Simulation summary

| Compound | Symmetry | Case | Theory | Remark | Result |
|---|---|---|---|---|---|
| thallium(I) periodate (100) | I4_1/a | 8.8 Å thick film | HISS | - | EA 4.18 eV |
| PtS4Se4Sn3 | Pm | neutral Sn vacancy (V_Sn) (next to 2 S and 4 Se), 24-atom host supercell, chemical potentials taken from the elemental phases | SCAN+rVV10 | doubtful: it includes the strain energy of another functional's geometry | formation enthalpy 3.76 eV |
| BaO6RhTe (11-20) | P312 | 5.2 Å thick film | HISS | - | net magnetic moment μ 0.11 μB per atom |
| Co2FePt | - | (100)-oriented film, thickness ~7 Å, Cu replacing the outermost Fe atoms | PBEsol | - | net magnetic moment μ 1.33 μB per atom |
| CHf3N5Sc2Y | Cm | - | TM | doubtful: it includes the strain energy of another functional's geometry | mixing energy relative to YSc2Hf3N6 and YSc2Hf3C6 in the C2/m structure -61.79 meV atom⁻¹ |
| Hf2SSe3 | Pmn2_1 | two-dimensional crystal, 3-layer-thick film | mTASK | - | electron effective mass 0.40 mₑ |
| omega-tungsten diboride | - | Sn dopant on a W site (Sn_W), 1 in every 16 substituted | r2SCAN+rVV10 | - | energy of substitution 5.48 eV |
| Ag2AlGaO4 | I-4 | - | r²SCAN | - | ΔHf -1.74 eV per atom |
| Al3Cu2Ni2 (11-20) | R3m | 6.7 Å thick film | r²SCAN | - | mean nearest-neighbour distance 2.408 Å; z_max − z_min of the slab's atomic positions 5.713 Å; shortest interatomic distance 2.304 Å |
| Al3As2Ga3P4 | P-4m2 | neutral Al vacancy (V_Al) (next to 4 P), periodic cell with 24 atoms | r2SCAN+D4 | - | calculated largest energy gap near the Fermi level 1.553 eV; calculated electronic gap between occupied and empty levels 0.000 eV |
| Mg2HfPt3 | P-3m1 | - | PBEsol | without LO-TO splitting | highest phonon wavenumber at q = 0 (without LO–TO splitting) 291 cm^-1 |
| Ag6GaZn | P4/mmm | Ge dopant on a Ga site (Ge_Ga), 1 in every 4 substituted | PET-OMAD-S (machine-learned potential) | - | energy of substitution 0.44 eV |
| silver aluminum disulfide (100) | Pna2_1 | 6.6 Å thick film | r2SCAN+D4 | - | E_surf 0.42 J m⁻² |
| yttrium disilicide | - | (110)-oriented film, with a thickness of about 8 Å | HISS+SOC | - | calculated energy band gap 0.00 eV |
| tantalum digermanide | P3_212 | - | r²SCAN | - | a-axis length 4.970 Å; unit-cell edge length c 6.746 Å |
| Hg3Se4Tl2 | C2/c | neutral antisite Hg on the Tl sublattice (Hg_Tl), 36-atom host supercell, chemical potentials taken from the elemental phases | optB88-vdW | doubtful: it includes the strain energy of another functional's geometry | formation enthalpy 1.32 eV |